Computed values

Sc4BBrCl4 (#12), neutral Cl vacancy (4-fold site), 30-atom simulation cell, with respect to the elemental phases by BEEF-vdW (remark: doubtful: it includes the strain energy of another functional's geometry) => defect formation energy 4.31 eV
Ba8AuAg3 (#166), neutral Ag vacancy, 24-atom simulation cell, with respect to the elemental phases by mBEEF (remark: doubtful: it includes the strain energy of another functional's geometry) => defect formation energy 0.54 eV
TiMoSn (#139), neutral Sn vacancy, 30-atom simulation cell, with respect to the elemental phases by BLYP (remark: doubtful: it includes the strain energy of another functional's geometry) => defect formation energy 0.51 eV
Sc4Pd2AgIn (#166), neutral Sc vacancy (8-fold site), 32-atom simulation cell, with respect to the elemental phases by PET-OMat-S (machine-learned potential) => defect formation energy 1.68 eV